Calculated properties

formula	space group	system	method	remark	result	experimental value
MgTe	Fm-3m	+1.5% biaxial strain in the (111) plane	M06-SX	-	calculated minimum vertical band gap 3.029 eV	unstrained MgTe (zincblende, F-43m): band gap = 3.4 eV (direct, low temperature)
Cu<sub>3</sub>In<sub>2</sub>Ge	P6/mmm	lattice fixed to that of Ni<sub>3</sub>In<sub>2</sub>Ge	MACE-MPA-0 (machine-learned potential)	without LO-TO splitting	highest optical phonon frequency at Γ 270 1/cm	-
AgCuBi	I4mm	on the lattice of AgCuIn	DFT (r2SCAN)	doubtful: it relaxed to a cell whose proportions differ from the given one's by over 8%	mean density of states in a window of roughly ±0.2 eV centred on E<sub>F</sub> 0.249 states/eV per atom; average Fermi velocity 12.31 10⁵ m/s	-
SrPdAuSi<sub>2</sub>	I-4m2	+2.4% uniaxial strain parallel to [110]	LDA (VWN)	-	calculated band-gap energy 0.00 eV	-
In<sub>4</sub>NAs<sub>2</sub>P	R3m	-	MS-B86bl	-	formation energy per atom 0.04 eV atom⁻¹	-
ordered Mo<sub>0.75</sub>W<sub>0.25</sub>O<sub>3</sub>	Cm	(001) plane strained biaxially by -2.4%	HISS	-	calculated minimum vertical band gap 2.428 eV	-
B2 AuZn	Pm-3m	-	DFT (LDA)	-	mean density of states in a window of roughly ±0.2 eV centred on E<sub>F</sub> 0.228 states/eV per atom; average Fermi velocity 15.37 10⁵ m/s	-
B<sub>4</sub>N<sub>2</sub>AsP	Pm	-	rSCAN	-	calculated band-gap energy 0.00 eV	-
LiRuF<sub>6</sub>	P312	(11-20) plane strained biaxially by +3%	hybrid DFT (HSE06)	-	max. atomic spin moment m<sub>s</sub> 1.892 μB; strain-induced change in total energy 3.762 meV/atom; average in-plane stress (σ<sub>xx</sub> + σ<sub>yy</sub>)/2 (tensile > 0) 1.484 GPa	-
RhCu<sub>5</sub>	P2/m	-	DFT (r2SCAN)	-	mean density of states in a window of roughly ±0.4 eV centred on E<sub>F</sub> 0.527 states/eV per atom	-
Ba<sub>2</sub>HfS<sub>4</sub>	I4/mmm	-	PBE0	-	calculated band-gap energy 2.32 eV	-
Nb<sub>5</sub>Ir	P2/m	-	DFT (r2SCAN)	-	V/N 17.2 Å³/atom	-